Calculated properties

r²SCAN+rVV10 run on monoclinic TlGeTe2 [P21/c, monoclinic] finished: computed energy gap = 0.65 eV
PBEsol run on hexagonal Nb3C2Se [P63/mmc, hexagonal] finished: computed energy gap = 0.00 eV
r²SCAN+rVV10 run on tetragonal sodium copper aluminum telluride (NaCuAl2Te4) [I-4, tetragonal] finished: computed energy gap = 1.68 eV
r²SCAN+rVV10 run on tetragonal potassium silver telluride (K4AgTe3) [I4/mcm, tetragonal] finished: computed energy gap = 0.00 eV